DFT results

Q: What does LAK on r2SCAN geometries give for Zn2SnO4 (P4122) with substitutional W_Sn on 6.25% of Sn sites, 7.7×10²⁰ /cm³ (periodic array of neutral dopants, at the undoped r2SCAN lattice, no spin-orbit coupling) (remark: not checked against measurements; one dopant per cell can't show mixed charge states; dopant states pin the Fermi level, so the carrier count is an estimate)?
A: The number of free electrons per dopant is 0.79.